First-principles data

Q: What does HSE06 hybrid DFT give for Zn-site Li (Li_Zn) (site 3 of 3) in orthorhombic Hg₃Zn₃S₄Se₂ (Pmm2, #25) (site fraction 1/6)?
A: The energy of substitution is 0.6 eV.

Task: estimate the TM result for S substituting for N (next to 3 Hf and 3 Sc) in Sc4Hf3TaN8 (R-3m) (1 in 16) (remark: doubtful: it includes the strain energy of another functional's geometry).
Answer: energy of substitution 2.6 eV

Task: estimate the SevenNet-0 (machine-learned potential) result for Fe-site Be (Be_Fe) (next to 4 Al and 4 Fe) in cubic Fe₃Al (Fm3̄m, #225) (site fraction 1/24).
Answer: energy of substitution 0.3 eV

Q: What does MACE-MPA-0 (machine-learned potential) give for Hf substituting for Ta (site 1 of 2) in Ta3Mo13 (Amm2) (1 in 6)?
A: The energy of substitution is 0.2 eV.

Task: estimate the r2SCAN meta-GGA result for Zn substituting for Ge in L12 Ni3Ge (Pm-3m) (1 in 8).
Answer: energy of substitution 0.6 eV

Q: What does DFT (PBEsol) give for Cd substituting for In (next to 4 In and 2 Se) in In2Se (C2/m) (1 in 16)?
A: The energy of substitution is 0.0 eV.

Task: estimate the r2SCAN meta-GGA result for Si-site Be (Be_Si) in tetragonal Hf₃Si₂ (P4/mbm, #127) (site fraction 1/12).
Answer: energy of substitution 1.7 eV

Task: estimate the DFT (PBEsol) result for Bi-site Cu (Cu_Bi) in trigonal SrBi₂O₆ (P3̄1m, #162) (site fraction 1/6).
Answer: energy of substitution 3.8 eV